* CaIr$_2$Ta$_2$ in No. 139: r²SCAN free-carrier plasma energy without interband screening 3.60 eV, lowest bulk plasmon energy 15.28 eV, percentage of solar radiation absorbed by an opaque slab 51 %, visible light transmittance of a 10 nm film 35 %, width of the hyperbolic region 0.00 eV, ⟨ε$_2$^inter⟩ (800–2500 nm) 28